Calculated properties

| Formula | Space group | Case | Functional | Mean distance to the nearest neighbour [Å] | Shortest distance from O to its first shell of neighbours [Å] | Longest distance from O to its first shell of neighbours [Å] |
|---|---|---|---|---|---|---|
| Al₃CuGaInO₈ | R3m | -1.5% (0001) biaxial strain, out-of-plane dimension fixed | HSE06 | 1.914 | 1.875 | 2.024 |